Calculations on tetragonal Co9PrSi4 (I4/mcm, #140) with DFT (r2SCAN) yield an E_form of -0.38 eV atom⁻¹.